DFT results

epsilon-TaN (P6̄2m), at a pressure of 2 GPa | PET-MAD-S 1.6 (machine-learned potential) (remark: without LO-TO splitting) | highest-frequency Γ mode without LO–TO splitting: 724 cm-1
NaGeO6I (P312), -1% biaxial strain in the (0001) plane | TASK | calculated minimum direct band gap: 4.633 eV